First-principles data

According to HSE06-D3(BJ)//r²SCAN+rVV10, (cyclopentadienyl)tris(dimethylamido)hafnium adsorbed on a full inhibitor layer of trimethoxy(phenyl)silane (bound by SiPh(OMe)3 + H* → SiC8H11O2* + CH4O; 2.5 per nm²), less one molecule per cell, on amorphous HfO2 with 6.7 OH per 100 Å² of surface (1.19 nm² cell) (remark: not checked against measurements; one patch of a glass that a learned potential made; the reference layer relaxed to a lower form) has a molecular adsorption energy (negative if bound) of -1.15 eV.
According to r²SCAN+rVV10, the reaction HfCl4 → HfCl3* + Cl* at a full inhibitor layer of 1-hexene (bound by BuCHCH2 → C6H11* + ½ H2; 2.7 per nm²), less one molecule per cell, on Cu (111), bare (1.48 nm² cell) (remark: the inhibitors move aside, over an unknown barrier) has a reacting Hf-Cl distance at the transition state of 3.37 Å, a reacting Hf-Cu distance at the transition state of 2.96 Å and a reacting Cl-Cu distance at the transition state of 2.35 Å.
According to r²SCAN+rVV10, the reaction O-H* + Mo(NMe2)4 → O-Mo(NMe2)3* + HNMe2 (Mo(NMe2)4 = tetrakis(dimethylamido)molybdenum) at a full inhibitor layer of bis(dimethylamino)dimethylsilane (bound by SiMe2(NMe2)2 + H* → SiC4H12N* + C2H7N; 2.1 per nm²) on amorphous SiO2 with 4.1 OH per 100 Å² of surface (1.45 nm² cell) (remark: not checked against measurements; one patch of a glass that a learned potential made; the slab has a lower form) has a reaction energy (from the separated reactants to the adsorbed products) of -0.26 eV and a reaction energy (from the separated reactants to the separated products) of 0.27 eV.
At the rev-vdW-DF2//r²SCAN+rVV10 level, the reaction Si-H* + Ru(tmm)(CO)3 → Si-Ru(CO)3(tmm·H)* (Ru(tmm)(CO)3 = tricarbonyl(trimethylenemethane)ruthenium) at a full inhibitor layer of (dimethylamino)trimethylsilane (bound by SiMe3(NMe2) + H* → SiC3H9* + C2H7N; 3.4 per nm²) on OH/H-terminated Si(100)-(2×1) (one of each per dimer, all OH on the same side of the dimer row) (1.18 nm² cell) (remark: not checked against measurements; a surface atom is drawn up, over an unknown barrier; an electron may have moved between the precursor and the surface; from a constrained structure, not a true saddle; its electronic state is in doubt; other bonds change too) shows a transition-state energy (relative to the separated reactants) of 5.64 eV, an activation barrier (from the adsorbed state) of 5.98 eV and a shift of the transition-state energy by the inhibitor (inhibited less uninhibited surface, each at its best site) of 4.53 eV.
According to transition-state theory on rev-vdW-DF2//r²SCAN+rVV10, tetrakis(dimethylamido)hafnium adsorbed on a full inhibitor layer of aniline (bound by aniline → C6H6N* + ½ H2; 3.9 per nm²), less one molecule per cell, on bare cubic TaN(100), distorted (1.54 nm² cell, gas at 10 Pa) (remark: not checked against measurements; its electronic state is in doubt; the ideal slab's distortion is peculiar to this cell; with estimated vibrations) has a log10 of the equilibrium fractional coverage by the intact molecule, ignoring reactions (250 °C) of -8.1.
According to transition-state theory on r²SCAN+rVV10, the reaction C4H9S* → C4H9* + S* at a full inhibitor layer of butanethiol (bound by BuSH → C4H9S* + ½ H2; 6.1 per nm²) on W (110), bare (1.48 nm² cell) (remark: this method missed its lab check on layers' densities and losses; with estimated vibrations) has a Arrhenius activation energy of the forward reaction (250 °C) of 0.44 eV, a log10 of the prefactor of the forward reaction in s⁻¹ (250 °C) of 13.0, a log10 of the rate constant of the forward reaction in s⁻¹ (250 °C) of 8.8 and a log10 of the forward rate per site in s⁻¹, ignoring the reverse reaction (250 °C) of 8.8.
At the ωB97M-V//r²SCAN+rVV10 level, H2 adsorbed on AlN(0001), with NH2 on three in four of the top Al atoms and NH3 on the rest, carrying the product of RuCpEt(CO)2 → Ru(C5H5)Et(CO)* + CO (1.00 nm² cell) (remark: not checked against measurements; the polar slab has an unscreened field; the precursor's own reaction is doubtful) shows a molecular adsorption energy (negative if bound) of -0.10 eV.
According to transition-state theory on optB88-vdW//r²SCAN+rVV10, the reaction Ru(EtCp)2 → C14H17Ru* + H* (by C-H scission; Ru(EtCp)2 = bis(ethylcyclopentadienyl)ruthenium) at a full inhibitor layer of 1-hexene (bound by BuCHCH2 → C6H11* + ½ H2; 4.4 per nm²), less one molecule per cell, on Ru (0001), bare (1.57 nm² cell, gas at 10 Pa) (remark: not checked against measurements; an unconfirmed saddle; assumes that the H is carried off; with estimated vibrations) has a log10 of the net rate per site in s⁻¹, ignoring competing reactions (150 °C) of 4.2, a log10 of the net rate per site in s⁻¹, ignoring competing reactions (250 °C) of 4.0 and a log10 of the net rate per site in s⁻¹, ignoring competing reactions (350 °C) of 3.4.
According to r²SCAN+rVV10, the reaction Rh(acac)3 → Rh(acac)2* + acac* (Rh(acac)3 = tris(acetylacetonato)rhodium) on bare TiN(100) (1.78 nm² cell) (remark: this method missed its lab check on barriers; a higher saddle may lie on the way; crowded by its periodic images; the adsorbed molecule has a nearly broken bond) has an activation barrier (from the adsorbed state) of 0.73 eV.
At the transition-state theory on r²SCAN+rVV10 level, the reaction HfCl4 → HfCl3* + Cl* at a full inhibitor layer of aniline (bound by aniline → C6H6N* + ½ H2; 3.4 per nm²), less one molecule per cell, on bare WC(0001), ending in W (0.88 nm² cell, gas at 10 Pa) (remark: not checked against measurements; from a constrained structure, not a true saddle; the layer has a lower form; with estimated vibrations) shows a log10 of the reverse rate constant in s⁻¹ (250 °C) of 10.7 and a log10 of the reaction probability per collision (250 °C) of 0.0.
At the transition-state theory on rev-vdW-DF2//r²SCAN+rVV10 level, the reaction Mo(CO)6 → Mo(CO)5* + CO at a full inhibitor layer of trimethoxy(phenyl)silane (bound by SiPh(OMe)3 + H* → SiC8H11O2* + CH4O; 1.8 per nm²) on amorphous Al2O3 with 7.2 OH per 100 Å² of surface (1.11 nm² cell, gas at 10 Pa) (remark: not checked against measurements; one patch of a glass that a learned potential made; the slab has a lower form; with estimated vibrations) shows a log10 of the rate constant of the reaction from the adsorbed state in s⁻¹ (250 °C) of -6.1.
At the transition-state theory on r²SCAN+rVV10 level, MoCl5 adsorbed on a full inhibitor layer of butyltrihydroxysilane (bound by Si(nBu)(OH)3 + NH2* → SiC4H11O3* + NH3; 3.4 per nm²) on NH2/NH-terminated amorphous Si3N4 (4.3 NH2/nm², 4.3 NH/nm²) (1.16 nm² cell, gas at 10 Pa) (remark: not checked against measurements; its electronic state is in doubt; one patch of a glass that a learned potential made; the slab has a lower form; with estimated vibrations) shows a log10 of the equilibrium fractional coverage by the intact molecule, ignoring reactions (400 °C) of -9.2.
At the transition-state theory on r²SCAN+rVV10 level, the reaction HfCp(NMe2)3 → Hf(C5H5)(NMe2)2* + NMe2* (HfCp(NMe2)3 = (cyclopentadienyl)tris(dimethylamido)hafnium) on NiAl(110) (clean surface) (0.92 nm² cell, gas at 10 Pa) (remark: this method missed its lab check on sticking probabilities; crowded by its periodic images; the saddle may be that of another motion) shows a log10 of the prefactor of the reaction from the adsorbed state in s⁻¹ (250 °C) of 13.4 and a log10 of the rate constant of the reaction from the adsorbed state in s⁻¹ (250 °C) of 8.2.
According to optB88-vdW//r²SCAN+rVV10, the reaction [C3H4F3S]* + MoCl5 → Cl* + [C3H4F3S]MoCl4 at a full inhibitor layer of CF3C2H4SH (bound by CF3C2H4SH → C3H4SF3* + ½ H2; 5.9 per nm²) on Mo (110), bare (1.54 nm² cell) (remark: not checked against measurements; a structure isn't fully relaxed; the top may be a constrained point on the way into the layer) has a transition-state energy (relative to the separated reactants) of 4.96 eV.
According to transition-state theory on r²SCAN+rVV10, the reaction MoO2Cl2 → MoO2Cl* + Cl* at a full inhibitor layer of aniline (bound by aniline + OH* → C6H6N* + H2O; 3.6 per nm²) on model of the native oxide film on cobalt, wurtzite CoO(0001) with bridging OH at a surface density of 5.7 nm⁻² (1.40 nm² cell, gas at 10 Pa) (remark: not checked against measurements; a higher saddle may lie on the way; from a constrained structure, not a true saddle; the product can fall back, so it assumes a further step that takes 1 s; with estimated vibrations) has a log10 of the net rate per site in s⁻¹, ignoring competing reactions (250 °C) of -0.8, a log10 of the net rate per site in s⁻¹, ignoring competing reactions (400 °C) of -0.5 and a log10 of the net rate per site in s⁻¹, ignoring competing reactions (550 °C) of -2.1.